DFT results

LAK on r2SCAN geometries gives an O atom (bonded to 3 In; 3.04 Å from the defect) at an O vacancy (charge 0; the missing O was bonded to 1 In, 1 Ga and 1 Zn; nearest metals Ga at 1.5 Å, Zn at 1.6 Å, In at 2.1 Å, In at 3.2 Å and In at 3.4 Å) in amorphous 4:2:3 indium-gallium-zinc oxide (remark: such values missed their lab check; a learned potential made the glass) a ¹⁷O C_Q of -3.35 MHz. scalar-relativistic LDA predicts that the nitrogen–hafnium neutral-atom pair in isolation (lowest-energy state found, with respect to the isolated atoms) (remark: not checked against measurements) has an E_int at R = 0.2 Å of 8002.4 eV, an E_int at R = 0.25 Å of 4866.5 eV, an E_int at R = 0.3 Å of 3161.7 eV, an E_int at R = 0.35 Å of 2122.0 eV, an E_int at R = 0.4 Å of 1459.6 eV and an E_int at R = 0.45 Å of 1031.4 eV. r2SCAN with a full core hole predicts that an O atom (neighbours Ga at 1.85 Å (which has 4 O), Ga at 1.95 Å (6 O), Ga at 2.00 Å (6 O)) in amorphous Ga2O3 (defect-free, quenched sample 2, 1 eV broadening, energy scale calibrated to ZnO's measured peak) (remark: such values missed their lab check; a learned potential made the glass) has an O K-edge absorption onset at a cross section of 0.25 Mb of 532.70 eV, an intensity-weighted mean energy of the O K-edge absorption (528–548 eV) of 538.68 eV, a position of the 1st of 3 absorption peaks at the O K edge of 534.3 eV, an energy of the 2nd of 3 maxima in the oxygen K-edge X-ray absorption spectrum of 537.7 eV and an E_peak (O K-edge absorption, peak 3 of 3) of 539.2 eV. HSE gives an O dangling bond (single Si back-bond) near SiO2 on Si(001), model no. 2 (3.8 Å deep in amorphous SiO2 measured from interface 2, Fermi level at the VBM of Si, H2 molecules as reservoir) (remark: one site in one model; its depth differs with its charge; not checked against measurements) an E_f from the H-passivated site, q = -1 of 2.77 eV. r2SCAN+rVV10 gives the reaction Mo(C6H6)2 → C12H11Mo* + H* (by C-H scission) at a full inhibitor layer of butanethiol (bound by BuSH → C4H9S* + ½ H2; 5.9 per nm²), less one molecule per cell, on clean Mo(110) surface (1.54 nm² periodic slab model) (remark: a spectator ligand has slipped on or left its metal) a Bader partial charge on the reacting Mo atom in the transition-state structure of 0.21 e, a Bader partial charge on the reacting C atom in the transition-state structure of -0.44 e and a Bader partial charge on the reacting H atom in the transition-state structure of -0.10 e. DLPNO-CCSD(T)/CBS//B3LYP-D4 plus ωB97M-V/SMD solvation predicts that H2O2 + Sc(OH)2(NHSc(OH)2(H2O))(H2O) = Sc(OH)2(OOH)(H2O) + Sc(OH)2(NH2)(H2O) (aqueous, left to right) (1 M in pure H2O, no dissociation, no explicit solvent waters) (remark: checked against only a few measurements) has a G(products) − G(reactants) at 25 °C of -62.2 kJ mol⁻¹. HSE06//r2SCAN+rVV10 gives the removal of one surface atom as ZnF2(g) on HF-adsorbed fluorinated w-ZnO(10-10) (rearranged, with surface F, 1.5 HF/nm²) (in-plane supercell area: 1.34 nm2) (remark: not checked against measurements; a rebuilt layer, which a real surface needn't reach; an upper bound) a ΔE_rem (minimum over sites found, any ligands supplied by the surface) of 2.27 eV. ωB97M-V//ωB97X-D3(BJ) gives gaseous Cu(PMe3) (name: (trimethylphosphine)copper) a Cu 4s character of the excess-electron orbital in the fragmented anion of 97 % and a spatial extent (rms radius) of the excess-electron orbital in the fragmented anion of 2.2 Å. transition-state theory on rev-vdW-DF2//r2SCAN+rVV10 gives the reaction Si-H* + Hf(NMe2)4 → Si-NMe2* + HfH(NMe2)3 (Hf(NMe2)4 = tetrakis(dimethylamido)hafnium) at a full inhibitor layer of butylphosphonic acid (bound by BuPO3H2 + H* → PC4H10O3* + H2; 5.1 per nm²) on Si(100)-(2×1), with one H on each dimer atom (1.18 nm² cell, gas at 10 Pa) (remark: not checked against measurements; a surface atom is drawn up, over an unknown barrier; from a constrained structure, not a true saddle; other bonds change too; with estimated vibrations) a log10 of the rate constant from the adsorbed state in s⁻¹ at 250 °C of -45.1. LAK + Boltzmann transport with a constant mean free path gives HfNi4As2 (P42/mnm) (r2SCAN lattice parameters and atomic positions) (remark: the same calculation in r2SCAN missed its lab check) an ordinary Hall coefficient for B ∥ a and ωcτ ≪ 1 at 295 K (RH < 0 for electrons) of 0.768 ×10⁻¹⁰ m³/C, a low-field ordinary RH (295 K, H ∥ c) of 0.229 ×10⁻¹⁰ m³/C and an orientation-averaged normal Hall coefficient at 295 K (low field, negative for n-type conduction) of 0.588 ×10⁻¹⁰ m³/C. r2SCAN+rVV10 predicts that BaTiO3 perovskite with 2 Ga on Ti sites and 1 oxygen vacancy per 8 f.u. (most stable configuration found, cell and ions fully relaxed, P4mm symmetry) (remark: not checked against measurements) has a Ti-site ECoN of 5.3, a max. Ti displacement from ideal site of 0.19 Å, a ⟨Ga–X⟩ bond length of 1.947 Å, a shortest nearest-neighbour bond length at Ga sites of 1.842 Å, a Ga-site ECoN of 4.9 and a max. Ga displacement from ideal site of 0.25 Å. RPBE-D3//r2SCAN+rVV10 gives Si(OEt)4 adsorbed on bare rutile SnO2(110) (coverage 0.78 per nm², reacted: split into SiC6H15O3 (on O and Sn) and C2H5O (on Sn), 1 Si-O bond opened) (remark: not checked against measurements; depends on the slab's thickness; other products may be lower) an energy of reactive adsorption from the gas phase, negative for exothermic adsorption of -2.76 eV. CCSD(T)//ωB97X-D3(BJ) gives e + CoOF → O + CoF+ + 2e (dissociative ionization, gas phase) (remark: not checked against measurements; a large triples correction) a 0 K thermochemical threshold energy of 13.30 eV. PBEsol ΔSCF on r2SCAN+rVV10 geometries predicts that an O atom (in a molecule with no bond to the surface; bonded to 2 H; accepting 2 H bonds from O, donating an H bond to O) of intact adsorbed H2O on hydroxylated α-cristobalite SiO2(101) (single silanols, 4.9 OH/nm²) (θ = 0.61 nm⁻²) (remark: not checked against measurements) has an O 1s binding energy shift relative to O bonded to 2 H in gas-phase H2O of -0.14 eV. r2SCAN+rVV10 predicts that V_O at a (100) 180° domain wall in tetragonal PbTiO3 (a and b fixed to the SrTiO3 lattice, q = +2, defect site (0, 0.5, 0.5) in the paraelectric reference cell, 65 Å² of wall per defect, wall kept planar as it moves) (remark: not checked against measurements; uncorrected for its images' field, which can attract the wall) has a migration barrier for the domain-wall step through the defect, easier direction of 0.225 eV, an energy barrier for the DW to step through the point defect, hard direction of motion of 0.433 eV, a ΔE_barrier for the DW to pass the defect, overall, easier direction of 0.612 eV and a highest overall energy barrier for domain-wall motion past the defect in the harder direction of 0.613 eV. r2SCAN+rVV10 on r2SCAN geometries gives an interstitial La atom in hydrogenated amorphous carbon (a-C:H) containing 36 at.% H (charge: 0, configurational average over supercells) (remark: not checked against measurements; the glass is a bond-switching model; charge or spin leaves the guest in some cells; a lower path may be missing) a barrier for 10 Å migration out of its deepest site of 2.50 eV.